We ran r2SCAN+rVV10 on a film of ZnS(10-10) (P6_3mc) [4H polytype] on GeTe(111) (Fm-3m) and found that its interfacial work of separation is 0.45 J/m^2, its minimum atom–atom distance between film and substrate is 2.42 angstrom and its interface dipole (ID) is 0.72 eV.

We ran r2SCAN+rVV10 on Im-3 IrAs3(100) on P4/nmm LaCuOSe(100) and found that its interfacial work of separation is 0.80 J/m^2, its minimum atom–atom distance between film and substrate is 1.90 angstrom and its interface dipole (ID) is 1.37 eV.